Computed values

the electron-induced dipolar dissociation of gaseous ZrBr₃ into Br⁻ and ZrBr₂⁺ was studied in ωB97M-V//ωB97X-D3(BJ) (remark: not checked against measurements), where its thermochemical threshold energy at 0 K equals 8.40 eV.

the gas-phase dissociative electron attachment e⁻ + GeCl3(OMe) → GeCl2(OMe)⁻ + Cl was studied in PBE0-D3(BJ)//ωB97X-D3(BJ) (remark: not checked against measurements), where its thermochemical threshold energy at 0 K equals 0.40 eV.

Within B2GP-PLYP-D3(BJ)//ωB97X-D3(BJ), dissociative electron capture by gaseous GaClI₂ to give GaI₂⁻ and atomic chlorine (remark: not checked against measurements) is found to have a thermochemical threshold energy at 0 K of 0.86 eV.

the gas-phase dissociative ionization e⁻ + BMe(NMe3) → B(NMe3) + CH3⁺ + 2 e⁻ was studied in PBE0-D3(BJ)//ωB97X-D3(BJ) (remark: not checked against measurements), where its thermochemical threshold energy at 0 K equals 13.46 eV.

Within B2GP-PLYP-D3(BJ)//ωB97X-D3(BJ), the gas-phase dissociative electron attachment e⁻ + Me-amd → CH3NC(CH3)N⁻ + CH3 (parent molecule: the neutral radical of the N,N'-dimethylacetamidinato ligand) (remark: not checked against measurements) is found to have a thermochemical threshold energy at 0 K of 1.22 eV.

Within PBE0-D3(BJ)//ωB97X-D3(BJ), the LaCl₂⁺ + F + 2e⁻ channel in electron ionization of gaseous LaFCl₂ (remark: not checked against measurements) is found to have a thermochemical threshold energy at 0 K of 12.56 eV.

the RuH(CO)₄⁺ + H + 2e⁻ channel in electron ionization of gaseous RuH₂(CO)₄ was studied in r²SCAN-D4//ωB97X-D3(BJ) (remark: not checked against measurements), where its thermochemical threshold energy at 0 K equals 10.16 eV.

Within ωB97M-V//ωB97X-D3(BJ), the gas-phase dissociative electron attachment e⁻ + InF3(py) → InF3⁻ + pyridine (py: pyridine) (remark: not checked against measurements) is found to have a thermochemical threshold energy at 0 K of -0.88 eV.

Within ωB97M-V//ωB97X-D3(BJ), the SiH₂(SH)⁺ + H + 2e⁻ channel in electron ionization of gaseous SiH₃(SH) (remark: not checked against measurements) is found to have a thermochemical threshold energy at 0 K of 11.03 eV.

Within B2GP-PLYP-D3(BJ)//ωB97X-D3(BJ), the gas-phase ion-pair formation e⁻ + MoCl3(NMe2) → MoCl3⁻ + NMe2⁺ + e⁻ (remark: not checked against measurements; a ground state's spin is unsure; the ion is taken intact, though it has a lower isomer) is found to have a thermochemical threshold energy at 0 K of 9.49 eV.

Within CCSD(T)//ωB97X-D3(BJ), the gas-phase reaction e + TaF₂ → TaF + F⁺ + 2e (remark: not checked against measurements; a ground state's spin is unsure; spin-contaminated) is found to have a thermochemical threshold energy at 0 K of 23.78 eV.

the gas-phase ion-pair formation e⁻ + HiPr-fmd → (CH3)2CHNHCHNC(CH3)2⁺ + H⁻ + e⁻ (parent molecule: N,N'-diisopropylformamidine) was studied in PBE0-D3(BJ)//ωB97X-D3(BJ) (remark: not checked against measurements), where its thermochemical threshold energy at 0 K equals 8.09 eV.